Crystal	Case	Method	Remark	Result
two-atom system of uncharged Ca and Ag in free space	lowest-energy state found, classical scattering from the repulsive branch, as a function of c.m. collision energy	scalar-relativistic MP2	not checked against measurements	momentum-transfer cross section (at 100 eV) 4.08 Å²; momentum-transfer cross section (at 300 eV) 2.49 Å²; momentum-transfer cross section (at 1000 eV) 1.36 Å²; momentum-transfer cross section (at 3000 eV) 0.684 Å²
N_O in amorphous In-Ga-Zn-O (In:Ga:Zn = 1:4:1)	first shell of the O site before the defect is introduced: Ga at 1.82 Å, Zn at 1.96 Å, In at 2.08 Å	r2SCAN	a learned potential made the glass; not checked against measurements, and a related check on crystals missed; a single hole may be bound too weakly; one site in one model	effective correlation energy U 1.22 eV